Simulation summary

## monoclinic Zn$_3$Cd$_3$S$_2$Se$_4$ (space group Pm, monoclinic), +1.6% biaxial strain in the (001) plane
PBEsol results
electron effective mass m*: 0.08 mₑ

## Ga5N2P2As (space group Imm2)
WC results
electron effective mass m*: 0.08 mₑ

## trigonal ordered CuGa$_{0.5}$Al$_{0.5}$O$_2$ (space group P$\bar{3}$m1, trigonal), -0.8% biaxial strain in the (0001) plane
LDA results
electron effective mass m*: 0.55 mₑ

## YScTl2Se4 (space group P2/m)
WC results
electron effective mass m*: 0.76 mₑ

## Cu2MnTiS4 (space group Fmm2), on the lattice of Cu2MnZrS4
HSE06 results
electron effective mass m*: 0.84 mₑ

## monoclinic arsenic pentachloride (space group C2/m, monoclinic)
HSE06+D3 results
electron effective mass m*: 0.59 mₑ

## trigonal Nb$_6$Ti$_7$Li$_2$O$_{30}$ (space group P3, trigonal), -3% uniaxial strain along [1-100]
SCAN+rVV10 results
electron effective mass m*: 2.77 mₑ

## tetragonal Y$_2$SeO$_6$ (space group I$\bar{4}$2m, tetragonal)
revTPSS results
electron effective mass m*: 0.70 mₑ

## monoclinic PdS$_5$ (space group C2/m, monoclinic)
WC results
remark: doubtful: the gap is so narrow that the bands may be inverted
electron effective mass m*: 0.28 mₑ

## CdBAsO5 (space group P3121)
vdW-DF-C09 results
electron effective mass m*: 0.32 mₑ

## orthorhombic Cd$_2$AsN$_3$ (space group Cmc2$_1$, orthorhombic)
LDA results
electron effective mass m*: 0.12 mₑ

## triclinic C$_{12}$H$_{12}$N$_2$Te$_2$ (space group P$\bar{1}$, triclinic), at 2 GPa
r2SCAN+D3(BJ) results
electron effective mass m*: 0.88 mₑ